DFT results

According to r2SCAN, a Si dangling bond (backed by three Si, a centre of the Pb family) near the interface of Si2N2O on Si(001) (0.8 Å into the Si from interface 1, total charge 0, reaction: Si• + H2 → Si-H + H) (remark: one path at one site in one model; the released atom ends up bonded, not free; an end point may not be fully relaxed; the same calculation in HSE06 missed its lab check) has a ΔE(∞), reactants and products each at infinite separation of 1.42 eV.
At the HSE06 level, an Si2=N• dangling bond near the Si3N4/polar GaN interfaces (1.8 Å into the amorphous Si3N4 from interface 2, the N face, (000-1), of GaN against Si3N4, total charge 0, reaction: among the atoms of N• + H2, a step that breaks N-H and N-H and forms N-H) (remark: one path at one site in one model; an end point may not be fully relaxed; not checked against measurements) shows a ΔE(∞), reactants and products each at infinite separation of -0.22 eV.